1. V$_{3}$WRu$_{2}$ [P4/mmm]: WC calculated band gap 0.0 eV
2. MnPd$_{5}$ [P-62m], shear strain of +4.5% between the [1-100] and [11-20] directions: PBEsol (remark: not the ground state) calculated band gap 0.0 eV
3. Ba$_{2}$SrCaS$_{4}$ [P2/m], uniaxial strain ∥ [100]: +1.5%: r2SCAN calculated band gap 2.5 eV
4. Cs$_{2}$LiAlCl$_{6}$ [P-3m1]: HSEsol calculated band gap 6.1 eV